According to LDA, antipolar orthorhombic (Pbca) Hf0.5Zr0.5O2 with Cr on 18.8% of the cation sites and compensating vacancies on 4.69% of the O sites (stress-free, one quasi-random Hf13Zr13Cr6O61 cell) (remark: not checked against measurements) has an energy relative to the polar orthorhombic Pca2_1 phase of 20.2 meV per formula unit. According to r²SCAN, monoclinic P21/c Hf0.5Zr0.5O2 with 6.25% cation-site K doping and 4.69% of O sites vacant for charge compensation (stress-free, one quasi-random Hf15Zr15K2O61 cell) (remark: not checked against measurements; a more distorted form of the stress-free polar phase is lower) has an energy relative to the polar orthorhombic Pca2_1 phase of -41.3 meV per formula unit. According to r²SCAN, the antipolar Pbca phase of ZrO2 with Ga and V substituted on 3.12% and 3.12% of the cation sites, respectively (stress-free, one quasi-random Zr30GaVO64 cell) (remark: not checked against measurements) has an energy relative to the polar orthorhombic Pca2_1 phase of 8.4 meV per formula unit. According to r2SCAN+rVV10, Al/W co-substituted HfO2 (monoclinic, P21/c) with cation fractions of 6.25% and 3.12%, respectively (stress-free, one quasi-random Hf29Al2WO64 cell) (remark: not checked against measurements) has an energy relative to the polar orthorhombic Pca2_1 phase of -40.8 meV per formula unit. According to PBEsol, the non-polar Pbcn phase of HfO2 with 3.12% of the cations replaced by Ca and 3.12% by Mo (stress-free, one quasi-random Hf30CaMoO64 cell) (remark: not checked against measurements) has an energy relative to the polar orthorhombic Pca2_1 phase of 52.4 meV per formula unit. At the HSE06 on r2SCAN+rVV10 geometries level, non-polar orthorhombic (Pbcn) HfO2 with Sr on 6.25% of the cation sites and compensating vacancies on 3.12% of the O sites, with the dopants filling adjacent cation planes in turn, normal to the polar phase's c axis (stress-free, Hf30Sr2O62 cell) (remark: not checked against measurements) shows an energy relative to the polar orthorhombic Pca2_1 phase of 29.1 meV per formula unit. According to r2SCAN+rVV10, non-polar orthorhombic (Pbcn) HfO2 with N on 3.12% of the anion sites and H on 3.12% of the anion sites (stress-free, Hf32O60N2H2 cell) (remark: not checked against measurements) has an energy relative to the polar orthorhombic Pca2_1 phase of 95.9 meV per formula unit. According to r²SCAN, Gd-doped antipolar orthorhombic Pbca Hf0.75Zr0.25O2 with 6.25% Gd on the cation sites and 1.56% charge-compensating O vacancies on the O sites (stress-free, one quasi-random Hf23Zr7Gd2O63 cell) (remark: not checked against measurements) has an energy relative to the polar orthorhombic Pca2_1 phase of -11.8 meV per formula unit. At the PBEsol level, monoclinic-phase Hf0.5Zr0.5O2 (P21/c) with 1.56% of anion sites occupied by N and 1.56% by F (stress-free, one quasi-random Hf16Zr16O62NF cell) (remark: not checked against measurements) shows an energy relative to the polar orthorhombic Pca2_1 phase of -58.6 meV per formula unit. According to r²SCAN, tetragonal (P42/nmc) Hf0.5Zr0.5O2 with Sc on 6.25% of the cation sites and W on 3.12% of the cation sites (stress-free, one quasi-random Zr15Hf14Sc2WO64 cell) (remark: the same calculation in r2SCAN+rVV10 missed its lab check) has an energy relative to the polar orthorhombic Pca2_1 phase of 45.8 meV per formula unit. At the r2SCAN+rVV10 level, Sr/Nb co-substituted HfO2 (monoclinic, P21/c) with cation fractions of 6.25% and 12.5%, respectively (stress-free, one quasi-random Hf26Nb4Sr2O64 cell) (remark: not checked against measurements) shows an energy relative to the polar orthorhombic Pca2_1 phase of -55.7 meV per formula unit. According to HSE06 on r2SCAN+rVV10 geometries, monoclinic P21/c HfO2 with 12.5% cation-site Eu doping and 3.12% of O sites vacant for charge compensation (stress-free, one quasi-random Hf28Eu4O62 cell) (remark: not checked against measurements) has an energy relative to the polar orthorhombic Pca2_1 phase of -38.5 meV per formula unit. According to r2SCAN+rVV10, monoclinic (P21/c) ZrO2 with Sc on 6.25% of the cation sites and Mo on 3.12% of the cation sites (stress-free, one quasi-random Zr29Sc2MoO64 cell) (remark: not checked against measurements) has an energy relative to the polar orthorhombic Pca2_1 phase of -32.8 meV per formula unit. At the r²SCAN level, the antipolar Pbca phase of Hf0.5Zr0.5O2 with Ca and Ta substituted on 3.12% and 6.25% of the cation sites, respectively (stress-free, one quasi-random Zr15Hf14Ta2CaO64 cell) (remark: not checked against measurements) shows an energy relative to the polar orthorhombic Pca2_1 phase of -13.5 meV per formula unit. At the HSE06 on r2SCAN+rVV10 geometries level, the antipolar Pbca phase of HfO2 with Y and P substituted on 6.25% and 6.25% of the cation sites, respectively (stress-free, one quasi-random Hf28Y2P2O64 cell) (remark: not checked against measurements) shows an energy relative to the polar orthorhombic Pca2_1 phase of 18.1 meV per formula unit. According to LDA, monoclinic (P21/c) ZrO2 with N on 1.56% of the anion sites and Cl on 1.56% of the anion sites (stress-free, Zr32O62NCl cell) (remark: not checked against measurements) has an energy relative to the polar orthorhombic Pca2_1 phase of -43.6 meV per formula unit.